First-principles data

compound & symmetry & case & method & result \\
\hline
Cr3Si-type V$_{3}$Ge & - & +1.5% uniaxial strain along [001], other dimensions held & DFT (PBE) & mean nearest-neighbour (NN) spacing 2.447 Å; shortest Ge–X distance (X in the first shell) 2.671 Å; maximum distance from Ge to its first-shell neighbors 2.688 Å \\
BiGaPt$_{6}$ & P4/mmm, tetragonal & - & PET-OMAD-S (machine-learned potential) & mean atomic volume 16 A^3/atom \\
NbSTe & P$\bar{3}$m1, trigonal & - & PBE+D3(BJ) & density of states N(E) averaged over approximately E$_{F}$ ± 0.2 eV 0.610 states/eV per atom \\
Mg$_{7}$S$_{4}$Se$_{3}$ & R3m, rhombohedral & - & optB88-vdW & mean atomic volume 25 A^3/atom \\